Computed values

GaAl2AsSb2 [Imm2]
functional: PBEsol
hole mass (harmonic mean over directions): 0.124 m_e
shear modulus (Hill average): 32.10 GPa
Young's modulus (Hill average): 81.36 GPa
Poisson's ratio (Hill average): 0.267
Vickers hardness (empirical estimate): 4.847 GPa

NbC [P63/mmc]
functional: PBEsol
density of states within about 0.2 eV of the Fermi level: 0.471 states/eV per atom
mean Fermi velocity: 5.036 10⁵ m/s

Hf4Sc2FeSb2 [Amm2]
functional: PBEsol
volume: 20.2 Å³ per atom

(110) AlN surface [F-43m], 4.6-Å-thick slab
functional: r2SCAN
remark: doubtful: it includes the strain energy of another functional's geometry
surface energy: 2.65 J/m²